Simulation summary

[r2SCAN] K2Li(SCN)3 in Pna21: electron density of states mass = 5.6 m_e, effective density of conduction states at 300 K = 3.3e+20 per cm³, distance to the next conduction band = 0.00 eV, hole mass = 3.5 m_e, hole density of states mass = 5.6 m_e, effective density of valence states at 300 K = 3.3e+20 per cm³
[r2SCAN] CdCrSnS4 in Imma, no. 74: electrons per atom (filled shells, Cd 4d) = 10, band centre from the Fermi level (filled shells, Cd 4d) = -9.70 eV, electrons per atom (filled shells, Cr 3d) = 4.7, band centre from the Fermi level (filled shells, Cr 3d) = -3.34 eV, electrons per atom (filled shells, Sn 5s) = 1.5, band centre from the Fermi level (filled shells, Sn 5s) = -7.28 eV
[HSE06] RbPbRhCl6 in P312, no. 149: theoretical least direct gap = 3.03 eV, theoretical band gap with spin-orbit coupling = 2.87 eV, theoretical least direct gap with spin-orbit coupling = 2.99 eV
[r2SCAN] Pd2ScF8 in C2/m, no. 12: elastic constant (C44) = 9.8 GPa, elastic constant (C55) = 14.6 GPa, elastic constant (C66) = 21.7 GPa, elastic constant (C15) = -23.6 GPa, elastic constant (C25) = 0.9 GPa, elastic constant (C35) = -11.0 GPa